DFT results

When the Zr2AlN MAX phase (10-10) surface (14.1 Å thick layer) is calculated with GGA-PBEsol, the calculated Eg is 0.00 eV.
When a sheet of V2PAsS6 (Cm) (1-layer) is calculated with LDA, the calculated Eg is 0.00 eV.